First-principles data

When a Br atom (in Br3Sn; bonded to Sn, and to Zn of the surface; one of 2 alike) of the adsorbed product of the step O-H* + SnBr4 → O-SnBr3* + HBr on hydroxylated wurtzite ZnO(0001), with 5.6 bridging OH per nm² (coverage 0.92 per nm²) is calculated with HSE06 ΔSCF on r²SCAN+rVV10 geometries (remark: not checked against measurements; the slab has an unscreened polarization field; the product may have lower forms), the Br 3d5/2 binding energy minus that of Br bonded to Sn in gaseous SnBr4 is -4.09 eV.